Simulation summary

LDA predicts that Cs2NaInBr3Cl3 (space group No. 42) (remark: doubtful: the cell and its end members may not have kept one structure) has a formation energy referenced to the Fm-3m phases of Cs2NaInCl6 and Cs2NaInBr6 of 5.931 meV/atom.
HSE06 predicts that Cs2NaInBr2Cl4 (space group No. 139) (remark: doubtful: it includes the strain energy of another functional's geometry) has a formation energy referenced to the Fm-3m phases of Cs2NaInCl6 and Cs2NaInBr6 of 4.627 meV/atom.